Simulation summary

With r2SCAN meta-GGA, we obtain for ZnHgBe2TeSe3 (space group Cm) (-0.8% biaxial strain in the (001) plane) an electron effective mass m* of 0.16 m_0.
Calculations on NbGaO4 (space group C2/m) (-0.75% uniaxial strain along [100]) with DFT (PBEsol) yield an electron effective mass m* of 1.67 m_0.